Q: What does r2SCAN+rVV10 give for the band of the bend of CH bonded to two C and Hf (mixed with the C-C stretch of CH bonded to two C and Hf; the 4th highest in wavenumber of 6 such; 2 modes per cell) at the reacting site before the step O-Hf(C5H5)(NMe2)(OH)* + H2O → O-Hf(C5H5)(OH)2* + HNMe2 (earlier: HfCp(NMe2)3 binds at O-H and loses NMe2 as HNMe2, then H2O replaces the grafted group's NMe2 with OH, releasing HNMe2) on α-cristobalite SiO2(101) with 4.9 single silanols per nm² (1.6 nm² cell) (remark: not checked against measurements)?
A: The infrared intensity (per cell, field normal to the surface) is 90 km/mol.

Q: What does r2SCAN+rVV10 give for the band of the bend of SiH bonded to three Si (4 modes per cell) beside the reacting site before the step Ga(CH3)3(g) → Ga(CH3)2* + CH3* (at two bonded surface atoms (bare Si and bare Si)) on otherwise H-terminated Si(110) (1.3 nm² surface cell) (remark: not checked against measurements)?
A: The infrared intensity (per cell, field normal to the surface) is 1.9 km/mol.

Q: What does GGA-PBEsol give for the band of the Si-N stretch of NH2 bonded to Si (2 modes per cell) at the reacting site after the step N-H* + Mo(NtBu)2(NMe2)2 → N-Mo(NtBu)2(NMe2)* + HNMe2 on β-Si3N4(0001) functionalized with NH2 at 6.0/nm² and NH at 6.0/nm² (1.5 nm² surface cell) (remark: not checked against measurements; the product may have lower forms)?
A: The infrared intensity (per cell, field normal to the surface) is 0.2 km/mol.